First-principles data

crystal  space group  functional  result
Y₂RuIrIn  Imm2, orthorhombic  PBEsol with spin–orbit coupling  Drude plasma frequency in the a direction 3.0 eV; plasma frequency along the b axis 3.0 eV; ħω_p,c 2.9 eV
W₃Mo  Immm, orthorhombic  PBEsol with spin–orbit coupling  ħΩ_p 7.1 eV; rms Fermi velocity √⟨v_F²⟩ 0.83 ×10⁶ m/s; logarithmic average phonon frequency ω_log 20 meV; Allen–Dynes root-mean-square phonon frequency ω2 22 meV; product λ⟨ω²⟩ of electron-phonon coupling strength and mean-square phonon energy 140 meV²; phonon energy at which the cumulative electron-phonon coupling λ(ω) reaches half its total 21 meV